[one-shot HSE06 on r2SCAN+rVV10 orbitals and geometries] 8-cation-layer unsupported (011) slab of polar Pmn2_1 HfO2, indexed on a 3.4 × 5.1 × 3.8 Å cell, bare, faces named by its polarization as cut (remark: not checked against measurements; the film left that phase as it relaxed, and what it became depends on the search; the phase may yet survive in DFT; a lower form may have been missed): surface excess energy per unit area relative to the parent crystal, averaged over both sides = 0.486 J m⁻², relative energy with the bulk monoclinic (P21/c) phase set to zero = 218.6 meV per cation
[r2SCAN+rVV10] freestanding (001)-oriented Hf0.5Zr0.5O2 thin film 6 cation layers thick, cut from the ferroelectric orthorhombic Pca2_1 phase, polar axis c, Hf and Zr in alternate planes, with 4 H2O taken up on each face per 26 Å² cell, faces named by its polarization as cut (remark: not checked against measurements; the film left that phase as it relaxed, and what it became depends on the search): surface excess energy per unit area relative to the parent crystal and gaseous H2O at 0 K, averaged over both sides = -1.020 J m⁻², energy with respect to the bulk monoclinic (P21/c) phase and isolated H2O at 0 K = -241.3 meV per cation
[HSE06 on r2SCAN+rVV10 geometries] freestanding (001)-oriented ZrO2 thin film 6 cation layers thick, cut from the ferroelectric orthorhombic Pca2_1 phase, polar axis c, with 1 × (3 O replaced by 2 N) on each face per 27 Å² cell, faces named by its polarization as cut (remark: not checked against measurements; the film left that phase as it relaxed, and what it became depends on the search): excess energy normalised to surface area, averaged over both sides, taking the crystal and free NH3 and H2O at 0 K as zero = 4.390 J m⁻², relative energy ΔE with the bulk m-phase (P21/c) and isolated NH3 and H2O at 0 K as reference states = 1281.6 meV per cation, electron potential energy in vacuum outside the positive polar surface minus that outside the negative one = 0.60 eV